Formula  Symmetry  System  Theory  Calculated largest eigenvalue gap in the neighborhood of the Fermi level [eV]  Calculated ε(lowest unoccupied) − ε(highest occupied) [eV]
Ag2S2O7  P-1  Zn substituting for Ag (5-fold site), 1 in 8  r2SCAN meta-GGA  1.927  0.000